* the reaction Mo((CH3)3CN)2(N(CH3)2)2* → Mo((CH3)3CN)(N(CH3)2)2* + (CH3)3CN* on Si-terminated tetragonal MoSi2(112) precovered with 15.7 Si per nm², 1.65 nm² cell: RPBE//rev-vdW-DF2 (remark: the surface itself rearranges; the layer rearranges into a lower form than its reference; the search may have missed a lower arrangement of the layer; the layer is metastable; the clean surface was searched harder than the layer; only an estimate, as no saddle converged; it binds differently on the clean surface; the clean surface's value is doubtful) transition-state energy relative to that on the clean surface, both referenced to the gas phase -0.54 eV
* the reaction H2* + Cl* → HCl* + H* on Ni-terminated δ-Ni2Si(100) (axes b < a < c): optB88-vdW//rev-vdW-DF2 (remark: not checked against measurements) energy change of the surface reaction, each species adsorbed on its own 1.12 eV
* an O vacancy in amorphous In-Ga oxide (In:Ga = 2:1), 180-atom sample no. 4: r2SCAN + transition-state theory (remark: a learned potential made the glass; not checked against measurements) base-10 logarithm of the defect diffusivity in cm²/s at 100 °C in the +2 charge state -20.8, base-10 logarithm of the defect diffusivity in cm²/s at 200 °C in the +2 charge state -16.7, base-10 logarithm of the defect diffusivity in cm²/s at 300 °C in the +2 charge state -13.9, base-10 logarithm of the defect diffusivity in cm²/s at 400 °C in the +2 charge state -12.0
* tetragonal perovskite PbTiO3, Cu_Ti: r2SCAN (remark: this charge state isn't settled) Bader charge on Cu for defect charge state q = +1 1.44 e, Bader charge on Cu for defect charge state q = -1 1.42 e, Bader charge on Cu for defect charge state q = -2 1.22 e, Bader charge on Cu for defect charge state q = -3 0.82 e
* amorphous HfO2 with 6.7 OH groups/nm², Cl atom (bonded to Mo; accepting an H bond from O) of intact adsorbed MoO2Cl2, adsorbed at an areal density of 0.84/nm²: r2SCAN+rVV10 (remark: one small patch, and a learned potential made the glass) r(Cl-Mo) 2.46 Å, H···A hydrogen-bond length (accepted from O) 2.15 Å, height h above the top non-H atom of the adsorbate-free slab 0.5 Å
* diamond-cubic Ge in Fd-3m, As on Ge's site, charge +1, no free-carrier scattering, 1e20 defects/cm³: HSE06 (partly with r2SCAN force constants) + T-matrix and Boltzmann transport (remark: the same calculation in r2SCAN missed its lab check on dopants that give free carriers) average defect scattering rate of 0.5 THz phonons from mass contrast alone 1e-05 ns⁻¹, average defect scattering rate of 1 THz phonons from mass contrast alone 0.00019 ns⁻¹, average defect scattering rate of 1.5 THz phonons from mass contrast alone 0.0013 ns⁻¹, average defect scattering rate of 2 THz phonons from mass contrast alone 0.011 ns⁻¹, average defect scattering rate of 3 THz phonons from mass contrast alone 0.034 ns⁻¹, average defect scattering rate of 4 THz phonons from mass contrast alone 0.019 ns⁻¹
* cubic W in Im-3m, No. 229, under equibiaxial tensile strain in the (110) plane, relaxed along the normal: r2SCAN (remark: past the first instability in r2SCAN) lowest vibrational frequency of a small supercell biaxially strained by 10% (rigid translations removed, imaginary shown as negative) 1.48 THz
* inward migration of hydrogen at the Al/Ni-terminated (110) surface of NiAl, 10.0 H/nm² (7/cell), weakest-bound adatom, surface → subsurface (≤ 2.15 Å deep), most stable site of each, rest on the surface: RPBE on rescaled rev-vdW-DF2 geometries (remark: not checked against measurements) overall energy barrier without zero-point correction 1.05 eV
* gaseous CoCl2(PMe3), name: dichloro(trimethylphosphine)cobalt: ωB97M-V//ωB97X-D3(BJ) (remark: the doublet is spin-contaminated, so the true gap may differ much) electronic spin-state splitting E_doublet − E_quartet 0.44 eV
* amorphous oxide with a metal composition of In:Ga:Zn = 1:1:4, H atom (neighbours Zn at 1.65 Å (which has 3 O), Zn at 1.77 Å (4 O); nearest O at 2.55 and 2.66 Å) at an O vacancy holding one H (charge -1; as H on metal; the missing O was bonded to 4 Zn; nearest metals Zn at 1.9 Å, Zn at 2.1 Å, Zn at 2.1 Å, Zn at 2.8 Å and Zn at 3.0 Å): HSE06 on r2SCAN geometries (remark: such values missed their lab check, which had only other elements; a learned potential made the glass; it may ionize in a larger cell; metals trap two of the electrons, and in HSE06 such forms are almost never as stable as charge +1) quadrupolar coupling C_Q(²H) 0.053 MHz, EFG asymmetry parameter η 0.65
* InP (F-43m) with a substitutional sulfur concentration of 1.2×10²¹ cm⁻³ (6.25% of the phosphorus sublattice), periodically repeated neutral impurity, at the pure host's r2SCAN+rVV10 lattice constants, SOC not included: TASK on r2SCAN geometries (remark: not checked against measurements; the band is ill-defined at some k-points) band velocity at EF normalised to the undoped value after correction for band folding by the dopant array 0.97, spectral weight retained by the unfolded band at EF 77 %, S band character at EF 6.1 %, pre-doping band weight on the replaced atom at EF 2.9 %
* gaseous COCl2⁺, doublet, cation of: carbonyl chloride: ωB97X-D3(BJ) harmonic normal-mode frequency no. 1 of 6 counted from the lowest 249 cm⁻¹, harmonic normal-mode frequency no. 2 of 6 counted from the lowest 302 cm⁻¹, harmonic normal-mode frequency no. 3 of 6 counted from the lowest 574 cm⁻¹, harmonic normal-mode frequency no. 4 of 6 counted from the lowest 650 cm⁻¹, harmonic normal-mode frequency no. 5 of 6 counted from the lowest 1015 cm⁻¹, harmonic normal-mode frequency no. 6 of 6 counted from the lowest 1417 cm⁻¹